First-principles data

SrLa$_3$Te$_4$ (space group R-3m, no. 166)
functional: r2SCAN+rVV10
shear modulus μ: 25 GPa
E-modulus: 65 GPa

LiSrTa$_2$O$_6$F (space group Imma, no. 74)
functional: r2SCAN
shear modulus μ: 97 GPa
E-modulus: 239 GPa

ThAl$_3$ (space group P6$_3$/mmc, no. 194)
functional: r2SCAN
shear modulus μ: 46 GPa
E-modulus: 118 GPa

Ca3SnH2 (space group Cmcm)
functional: r2SCAN
shear modulus μ: 28 GPa
E-modulus: 67 GPa

CsBeSbSe$_3$ (space group Cmc2$_1$, no. 36)
functional: r2SCAN+rVV10
shear modulus μ: 15 GPa
E-modulus: 37 GPa

As6O6S2 (space group P-1)
functional: r2SCAN
shear modulus μ: 4 GPa
E-modulus: 10 GPa

Ti$_2$Cr$_2$C$_3$ (space group C2/m, no. 12)
functional: r2SCAN
shear modulus μ: 138 GPa
E-modulus: 335 GPa

Sr$_3$Cu$_2$Si$_3$ (space group Amm2, no. 38)
functional: PBEsol
shear modulus μ: 22 GPa
E-modulus: 55 GPa

NbO(AsO$_4$) (space group Cc, no. 9)
functional: r2SCAN
shear modulus μ: 42 GPa
E-modulus: 101 GPa

Ba$_2$PaO$_4$ (space group Pbam, no. 55)
functional: r2SCAN
shear modulus μ: 44 GPa
E-modulus: 113 GPa

Ca$_3$Au$_2$Bi$_2$ (space group Immm, no. 71)
functional: r2SCAN+rVV10
shear modulus μ: 12 GPa
E-modulus: 33 GPa

CaCu2In (space group Pmma)
functional: r2SCAN
shear modulus μ: 33 GPa
E-modulus: 86 GPa

Ba2Ag2ThSe5 (space group C2/m)
functional: r2SCAN+rVV10
shear modulus μ: 20 GPa
E-modulus: 52 GPa

Ba$_6$O$_5$ (space group C2/m, no. 12)
functional: r2SCAN
shear modulus μ: 29 GPa
E-modulus: 73 GPa

ordered Mg$_{0.25}$Cd$_{0.25}$Zn$_{0.5}$S (space group I-42m, no. 121)
functional: r2SCAN
shear modulus μ: 25 GPa
E-modulus: 68 GPa

Mg$_3$Nb$_2$O$_8$ (space group Cmce, no. 64)
functional: r2SCAN+rVV10
shear modulus μ: 61 GPa
E-modulus: 155 GPa